First-principles data

| Crystal | Symmetry | Method | a-axis lattice constant [Å] | Lattice constant c [Å] | D$_{calc}$ [g/cm^3] | Average nearest-neighbor distance [Å] |
|---|---|---|---|---|---|---|
| CaO$_6$SnTe | P312, no. 149 | DFT (r2SCAN) | 5.282 | 5.006 | 5.249 | 2.002 |